DFT results

formula, space group, system, functional, remark, result, experiment
Ti5Te8, "C2/m, monoclinic", -, r²SCAN, -, density 6.174 g/cm³; mean distance to the nearest neighbour 2.748 Å; lattice constant a 12.81 Å; lattice constant b 7.837 Å; lattice constant c 9.273 Å; β of the conventional cell 133.3 °, -
Mn3Ni2Cu, "P3m1, trigonal", -, PBEsol, -, density 9.119 g/cm³; mean distance to the nearest neighbour 2.394 Å; lattice constant a 2.458 Å; lattice constant c 12.03 Å; mean distance from the Mn site to its 12 nearest neighbours 2.441 Å, -
ZrRhGa, "P63/mmc, hexagonal", -, r²SCAN, -, density 8.860 g/cm³; mean distance to the nearest neighbour 2.674 Å; lattice constant a 4.458 Å; lattice constant c 5.747 Å; shortest distance from Rh to another atom 2.574 Å, -
cubic K2ReCl6, -, uniaxial strain ε = +1.5% along [001], HSE06, not the ground state, density 3.157 g/cm³; mean distance to the nearest neighbour 2.614 Å; shortest distance from K to its first shell of neighbours 3.521 Å; longest distance from K to its first shell of neighbours 3.554 Å; mean transverse strain -0.432 %, unstrained K2ReCl6 (Fm-3m): density 3.34 g/cm³